r²SCAN+rVV10 predicts that the (10-13) surface of ZrNb5 (space group P-3m1) has an electron work function of 4.18 eV. HSE06 gives hafnium zirconium oxide (HfZrO4) (space group Pmma) a theoretical minimum direct band gap of 5.66 eV. r2SCAN gives the (113) facet of intermetallic Fe8Co3Ga (space group P4/mmm) a surface energy per unit area of 2.42 J m-2. HSE06 predicts that calcite-type GaBO3 has a theoretical E_gap of 6.24 eV. r2SCAN predicts that scandium hafnium carbide (ScHf4C5) (space group I4/m) has a ρph(300 K) along the best-conducting direction (r2SCAN) of 8.33 μΩ·cm, a resistivity anisotropy ρ_max/ρ_min (r2SCAN) of 1.19, a phonon-limited resistivity at 77 K from the Ziman formula (r2SCAN) of 0.62 μΩ·cm, a phonon-limited TCR at 300 K of 0.512 % per K, a τ_Drude (300 K, r2SCAN) of 24.4 fs and a r2SCAN plasma frequency of 4.64 eV. r2SCAN predicts that tungsten beryllium carbide (W3Be4C5) (space group P-6m2) has an incompressibility of 313 GPa. r²SCAN+D4 with the gap of HSE06 gives AlSiS (space group R-3m) (remark: the shortest wavelength that was tried) a lower wavelength bound of a waveguide's anomalous-dispersion regime of 922 nm. r2SCAN predicts that V2SiSe4 (space group Pnma) has an atomic volume of 21.7 Å3/atom. r2SCAN predicts that Ir4YbGe2P10 (space group C2/m) has a magnetic moment per atom of 0.00 μ_B/atom. r2SCAN gives mercury tin fluoride (HgSnF6) (space group R-3) an incompressibility of 21 GPa. r²SCAN+rVV10 gives intermetallic Na9Tl3Bi4 (space group Pm-3m) a magnetic moment per atom of 0.00 μ_B/atom. r2SCAN gives magnesium cadmium vanadium oxide (Mg2CdV2O8) (space group P2_1/c) an atomic volume of 12.9 Å3/atom. r2SCAN gives the (101) facet of iron aluminum nitride (FeAlN2) (space group P-4m2) (remark: may be polar) a surface energy per unit area of 2.22 J m-2. Experiment gives TiYO3 (Pnma) a band gap of 1.0 eV (Mott gap, approximate). r²SCAN+U gives perovskite TiYO3 (space group Pnma) a theoretical E_gap of 1.20 eV. r2SCAN gives Sc17Ti18N36 (space group C2/m) an incompressibility of 248 GPa. r2SCAN predicts that FeV2S4 (space group C2/m) has a ΔEf of -1.04 eV atom⁻¹. Boltzmann equation in PET-MAD, on a structure that the potential relaxed and DFT didn't gives HfB4O8 (space group P-31m) (temperature: 300) a κC/(κP + κC) at 300 K (phonon BTE, ML potential) of 4.06 %, a relative contribution of four-phonon processes to the scattering of heat-carrying modes at 300 K, from the Boltzmann transport equation with a machine-learned potential of 3.6 %, a phonon MFP at 50% of cumulative κL at 300 K from the Boltzmann transport equation with an MLIP of 15.7 nm, an aa component of the lattice thermal conductivity tensor at 300 K (phonon Boltzmann equation, ML interatomic potential) of 14.04 W/(m K), a b-axis lattice thermal conductivity at 300 K (machine-learned interatomic potential, phonon BTE) of 14.04 W/(m K) and a c-axis κ_lat at 300 K from Boltzmann transport with a machine-learned force field of 14.74 W/(m K). a learned potential, harmonic, on a structure that the potential relaxed and DFT didn't gives lanthanum yttrium gallium oxide (La5Y2Ga7O21) (space group R3) a frequency of the softest zone-centre optic mode with a machine-learning interatomic potential (negative when imaginary) of 53 cm^-1, a highest Γ-point phonon frequency without LO-TO splitting (machine-learning potential) of 747 cm^-1, a MLIP-predicted frequency of the softest cell-doubling mode (negative for an unstable mode) of 54 cm^-1, a frequency of the most unstable phonon mode with a machine-learned interatomic potential (negative, or 0 if all modes are stable) of 0 cm^-1, a maximum phonon frequency (machine-learning potential) of 748 cm^-1 and a mean phonon frequency ⟨ω⟩ (MLIP) of 332 cm^-1. r2SCAN predicts that intermetallic LiCa2Mg3 (space group R-3m) has a 300 K resistivity of 8-nm-wide square nanowires from r2SCAN, corrected for spin-orbit interaction where applicable of 19.9 μΩ·cm, a Drude momentum relaxation time of electrons at 300 K in r2SCAN, with any spin-orbit coupling correction included of 19.5 fs, a Ziman resistivity ρe-ph at T = 77 K (r²SCAN plus SOC correction, if any) of 1.30 μΩ·cm, a plasma energy ħω_p calculated with r2SCAN, including any SOC shift of 5.19 eV, a relative increase in electron-phonon resistivity with temperature at 300 K in r²SCAN (spin-orbit correction included, if any) of 0.370 % per K and a r2SCAN electrical resistivity anisotropy ratio (max/min, including any SOC correction) of 1.54. strained cells' levels (r²SCAN, without spin-orbit coupling) gives AuSbTe (space group C2/c) (temperature: 600, bands: hse06, carriers: holes, doping: 19) a hole deformation potential of 2.7 eV. HSE06 predicts that calcium vanadium oxide (Ca2V2O7) (space group P-1) (temperature: 300) has a κL along c at 300 K (HSE06, phonon BTE) of 1.30 W/(m K). DD-r²SCANH with spin-orbit coupling predicts that Cs4Sr4As3O12B (space group R3) has a theoretical E_gap of 6.72 eV. r2SCAN gives the (001) facet of calcium samarium tantalum oxide (Ca2SmTaO6) (space group P2_1) a surface energy per unit area of 1.22 J m-2. r2SCAN predicts that Be2Ge3O8 (space group C2/m) has a G of 132 GPa and a tensile modulus of 329 GPa. r2SCAN gives DyPdCuSi2 (space group I-4m2) a mass density of 7.96 g/cc, a formation energy with respect to competing phases of -5 meV per atom and an electronic density of states at the Fermi level N(EF) of 0.31 per eV per atom. HSE06 gives Be2BPN4 (space group Pc) a lattice thermal conductivity κa at 300 K (Boltzmann transport, HSE06 hybrid functional) of 215.65 W/(m K), a lattice thermal conductivity along the b axis at 300 K from the Boltzmann transport equation with HSE06 of 222.11 W/(m K), a κL along c at 300 K (HSE06, phonon BTE) of 239.35 W/(m K), a Λ50 at 300 K (phonon BTE, HSE06) of 252.1 nm, a κL,avg (300 K, isotopically pure, BTE, HSE06) of 231.52 W/(m K) and a relative weight of the four-phonon channel in the scattering of phonons that carry heat, from HSE06-based Boltzmann transport at 300 K of 1.4 %. r2SCAN gives the (331) facet of bismuth nickel oxide (BiNi2O4) (space group Fd-3m) a surface energy per unit area of 0.75 J m-2. Boltzmann equation in r²SCAN, with Sn's mass set to 28 predicts that SnSi2N2 (space group Cmc2_1) (temperature: 300, mass of: Sn, mass: 28.0) has a Tr(κph)/3 at T = 300 K from the phonon Boltzmann equation at the r2SCAN level, with one atomic species assigned a different mass of 72.48 W/(m K), a maximum directional κL at 300 K from the r2SCAN phonon Boltzmann transport equation with one element's mass modified of 91.27 W/(m K), a smallest principal component of the lattice thermal conductivity tensor at 300 K from the Boltzmann transport equation with r²SCAN and a modified mass for one element of 52.62 W/(m K), a κ_lat anisotropy ratio (max/min) at 300 K from the r2SCAN phonon BTE with mass substitution on a single element of 1.73, an isotopically pure average lattice thermal conductivity at 300 K (r2SCAN, BTE, one element's mass changed) of 75.25 W/(m K) and a mean relative phonon linewidth at 300 K (BTE, r2SCAN, one element's mass changed) of 0.32 %. Meep, on r²SCAN with the gap of G0W0@r²SCAN gives half-Heusler RuTaSb (gap: G0W0, wavelength: 365, period: 100, width: 30, height: 150) a polarization extinction ratio (PER) of the wire grid at 365 nm of 43.5 dB and a wire-grid transmittance T at λ = 365 nm of 62 %. G0W0@r²SCAN, with spin-orbit coupling where it matters, at 300 K predicts that rubidium bismuth niobium oxide (Rb2BiNbO6) (space group Fm-3m) has an n-type DOS effective mass md* at the G₀W₀ level of 0.54 m0. HSE06 gives magnesium beryllium sulfide (MgBe4S5) (space group P2_1) a theoretical minimum direct band gap of 5.03 eV. r2SCAN gives osmium boride (OsB2) (space group P6_3/mmc) a line resistivity at 8 nm linewidth and 300 K (square cross-section, r2SCAN) of 35.6 μΩ·cm.